First-principles data

[DFT-r2SCAN] an extra Ga atom in hydrogenated amorphous silicon carbonitride (SiCN:H) with 21% H, charge +1, mean over cells' lowest sites (remark: this method missed its lab check; the glass is a bond-switching model; the guest binds to a flaw of the glass in some cells): nearest-neighbour distance from Ga = 1.87 angstrom